crystal  symmetry  case  method  remark  result  measured
FeGe2  I4/mcm  Co substituting for Ge, 1 in 16  DFT (PBEsol)  -  substitutional energy 1.05 eV  -
monoclinic Ca3Mg7Ag4  C2/m, No. 12  neutral V_Ca center (14-fold site), 42-site supercell, all Δμ = 0 relative to the elemental phases  MACE-MPA-0 (machine-learned potential)  -  defect formation enthalpy ΔHf 1.76 eV  -
TbRuGa3  Pm-3m  Cu substituting for Ru, 1 in 6  DFT (PBEsol)  -  lattice constant a 6.328 Å; ⟨dNN⟩ (dopant site, 8-fold coordination) 2.639 Å; atomic volume change ΔΩ/Ω0 0.045 %  -
orthorhombic CaNb3O6  Immm, No. 71  Zr_Nb center (6-fold site), on 1 of 12 sublattice sites  DFT (PBEsol)  -  near-Fermi-level density of states (DOS, window half-width ≈ 0.4 eV) 0.367 states/eV per atom  -
tetragonal Pd6AgSb  P4/mmm, No. 123  -  TM  -  near-Fermi-level density of states (DOS, window half-width ≈ 0.4 eV) 0.792 states/eV per atom  -
tetragonal Mg2CdZnO4  P4/mmm, No. 123  neutral V_Mg center (site 1 of 2), simulation box of 32 atoms  DFT (PBEsol)  doubtful: the moment doesn't fit the electron count, so bands are partly filled on this k-mesh  net spin magnetic moment per cell 1.441 Bohr magnetons; maximum spin magnetic moment on a single atom 0.170 Bohr magnetons  -
monoclinic InNbO4  -  -  SevenNet-0 (machine-learned potential)  -  VRH shear modulus G 51.55 GPa; Hill Young's modulus EH 139.0 GPa; Poisson's ratio νH in the Hill approximation 0.349; longitudinal wave speed cL in a polycrystal 6.104 km s⁻¹; polycrystalline shear wave velocity 2.943 km s⁻¹; Debye temperature (elastic) 422.9 K  -
tetragonal CdF2 (110)  P42/mnm, No. 136  slab thickness = 14.5 Å  DFT (r2SCAN)  -  VBM depth below vacuum 8.40 eV  CdF2 (Fm-3m): ionisation energy = 11.7 eV (photoemission threshold, UPS)